Calculated properties

1. O vacancy near the interface of amorphous HfO₂ on monolayer WS₂, 5.1 Å into the amorphous HfO2 from interface 2, at a site bonded to 3 Hf: HISS (remark: one site in one model; one charge is only metastable; the same calculation in HSE06 missed its lab check) transition level above valence band of monolayer WS2 (+1/0) 2.51 eV